First-principles data

Formula & Space group & Method & Result \\
\hline
orthorhombic Sn$_{4}$OSe$_{3}$ & Pmn2$_{1}$ & r2SCAN+rVV10 & ⟨V$_{Bader}$⟩(Sn) 25.5 Å^3; ⟨V$_{Bader}$⟩(O) 15.1 Å^3; ⟨V$_{Bader}$⟩(Se) 33.6 Å^3 \\
monoclinic Ni$_{2}$GeS$_{3}$ & Cc & r²SCAN & band center ε_3p − E$_{F}$ of occupied S states -5.17 eV \\